Computed values

the reaction SiI(CH3)3* → Si(CH3)3* + I* on Cu(111) by rev-vdW-DF2 -> Si-I distance in the transition state (breaking bond) 3.02 Å, magnitude of the transition state's imaginary frequency (rigid slab) 113 cm-1, net Bader charge on the adsorbate in the transition state 0.00 e, zero-point correction to the forward barrier -0.02 eV
the reaction SiF2I2* → SiF2I* + I* on Si-terminated CoSi2(111) by rev-vdW-DF2 -> Si-I distance in the transition state (breaking bond) 2.67 Å, magnitude of the transition state's imaginary frequency (rigid slab) 67 cm-1, net Bader charge on the adsorbate in the transition state -0.06 e, zero-point correction to the forward barrier -0.02 eV
the reaction SiClI3* → SiClI2* + I* on Si-terminated NbSi2(10-12) by rev-vdW-DF2 (remark: the surface itself rearranges) -> Si-I distance in the transition state (breaking bond) 2.66 Å, magnitude of the transition state's imaginary frequency (rigid slab) 35 cm-1, net Bader charge on the adsorbate in the transition state -0.30 e, zero-point correction to the forward barrier -0.02 eV
elementary step SiI₃N(C(CH₃)(NCH₃))(CH₃)* → SiI₂N(C(CH₃)(NCH₃))(CH₃)* + I* on CsCl-structured RuSi(110) with mixed Ru/Si termination by rev-vdW-DF2 -> Si-I distance in the transition state (breaking bond) 2.73 Å, magnitude of the transition state's imaginary frequency (rigid slab) 26 cm-1, net Bader charge on the adsorbate in the transition state -0.14 e, zero-point correction to the forward barrier -0.03 eV
the reaction SiFI2* → SiFI* + I* on Si-terminated Mo3Si(110) by rev-vdW-DF2 -> Si-I distance in the transition state (breaking bond) 3.44 Å, magnitude of the transition state's imaginary frequency (rigid slab) 46 cm-1, net Bader charge on the adsorbate in the transition state -0.44 e, zero-point correction to the forward barrier -0.01 eV
the reaction SiHI* → SiH* + I* on Si-terminated PtSi(011) (axes b < a < c) by rev-vdW-DF2 -> Si-I distance in the transition state (breaking bond) 2.87 Å, magnitude of the transition state's imaginary frequency (rigid slab) 48 cm-1, net Bader charge on the adsorbate in the transition state 0.16 e, zero-point correction to the forward barrier -0.03 eV
the reaction SiFI* → SiF* + I* on Si-terminated tetragonal MoSi2(112) by rev-vdW-DF2 -> Si-I distance in the transition state (breaking bond) 2.63 Å, magnitude of the transition state's imaginary frequency (rigid slab) 9 cm-1, net Bader charge on the adsorbate in the transition state -0.23 e, zero-point correction to the forward barrier -0.01 eV
the reaction SiCl2I* → SiCl2* + I* on Si-terminated MnP-type RhSi(011) (axes b < a < c) by rev-vdW-DF2 -> Si-I distance in the transition state (breaking bond) 2.84 Å, magnitude of the transition state's imaginary frequency (rigid slab) 9 cm-1, net Bader charge on the adsorbate in the transition state -0.12 e, zero-point correction to the forward barrier -0.01 eV
the reaction SiH3I* → SiH3* + I* on Si-terminated C54-TiSi2(111) precovered with 15.4 Si per nm², 1.36 nm² cell by rev-vdW-DF2 (remark: the surface itself rearranges; the layer is metastable) -> Si-I distance in the transition state (breaking bond) 2.68 Å, magnitude of the transition state's imaginary frequency (rigid slab) 134 cm-1, net Bader charge on the adsorbate in the transition state -0.01 e, zero-point correction to the forward barrier -0.03 eV
SiI₃OC(CH₃)(CHC(CH₃)(O))* → SiI₂OC(CH₃)(CHC(CH₃)(O))* + I* on Co/Si-terminated CoSi(100) by rev-vdW-DF2 -> Si-I distance in the transition state (breaking bond) 2.85 Å, magnitude of the transition state's imaginary frequency (rigid slab) 43 cm-1, net Bader charge on the adsorbate in the transition state -0.99 e, zero-point correction to the forward barrier 0.01 eV
the reaction SiH3I* → SiH3* + I* on Si/Ti-terminated Ti5Si3(0001) by rev-vdW-DF2 (remark: the program warned about an electronic state; it probably has a faster way to split) -> Si-I distance in the transition state (breaking bond) 4.35 Å, magnitude of the transition state's imaginary frequency (rigid slab) 42 cm-1, zero-point correction to the forward barrier 0.00 eV
elementary step *SiI₂N(C(CH₃)(NCH(CH₃)₂))(CH(CH₃)₂) → *SiIN(C(CH₃)(NCH(CH₃)₂))(CH(CH₃)₂) + *I on δ-Ni₂Si(100) (Ni-terminated, axes b < a < c) by rev-vdW-DF2 -> Si-I distance in the transition state (breaking bond) 3.55 Å, magnitude of the transition state's imaginary frequency (rigid slab) 47 cm-1, net Bader charge on the adsorbate in the transition state -0.15 e, zero-point correction to the forward barrier -0.02 eV
reaction SiClI* → SiCl* + I* on Si-terminated ZrSi2(021) (axes c < a < b) by rev-vdW-DF2 -> Si-I distance in the transition state (breaking bond) 3.01 Å, magnitude of the transition state's imaginary frequency (rigid slab) 54 cm-1, net Bader charge on the adsorbate in the transition state -0.55 e, zero-point correction to the forward barrier -0.01 eV
the reaction SiI2(CH3)2* → SiI(CH3)2* + I* on Mo(110) by rev-vdW-DF2 (remark: it probably has a faster way to split; further bonds break past the saddle) -> Si-I distance in the transition state (breaking bond) 2.72 Å, magnitude of the transition state's imaginary frequency (rigid slab) 40 cm-1, net Bader charge on the adsorbate in the transition state -0.21 e, zero-point correction to the forward barrier -0.01 eV
iodine transfer from adsorbed SiI₃N(CH₃)₂ to the Si-terminated TiSi(210) surface (b < c < a setting) to form adsorbed SiI₂N(CH₃)₂ by rev-vdW-DF2 -> Si-I distance in the transition state (breaking bond) 2.69 Å, magnitude of the transition state's imaginary frequency (rigid slab) 29 cm-1, net Bader charge on the adsorbate in the transition state -0.33 e, zero-point correction to the forward barrier -0.03 eV
decomposition of chemisorbed or physisorbed SiHI to surface-bound SiH and I on Ni/Si-terminated NiSi(111) by rev-vdW-DF2 -> Si-I distance in the transition state (breaking bond) 2.90 Å, magnitude of the transition state's imaginary frequency (rigid slab) 118 cm-1, net Bader charge on the adsorbate in the transition state -0.25 e, zero-point correction to the forward barrier -0.03 eV
I abstraction from SiIOCH(CH₂N(CH₃)₂)(CH₃)* by the Si-terminated NiSi₂(111) surface to give SiOCH(CH₂N(CH₃)₂)(CH₃)* and I* by rev-vdW-DF2 (remark: close to its periodic image, so may depend on the cell's size) -> Si-I distance in the transition state (breaking bond) 2.80 Å, magnitude of the transition state's imaginary frequency (rigid slab) 22 cm-1, net Bader charge on the adsorbate in the transition state -0.17 e, zero-point correction to the forward barrier -0.02 eV